C dangling bond with three Si neighbors and an added F atom near the 4H-SiC(11-20)/SiO2 interface, interface 2, depth 0.9 Å on the 4H-SiC side by DFT-r2SCAN (remark: one site in one model; a lower structure may be missing; the passivant doesn't stay bonded at the defect; the defect moves or rebonds away from this site; its rebonding leaves an atom further out short of a bond; its depth differs with its charge; the same calculation in HSE06 missed its lab check) => transition level above valence band of 4H-SiC (-1/-2) 2.42 eV